Simulation summary

Q: What does ωB97M-V//ωB97X-D3(BJ) give for gaseous CrO2(OEt) (name: ethoxodioxochromium) (remark: not checked against measurements)?
A: The adiabatic ionization energy (AIE) is 9.84 eV.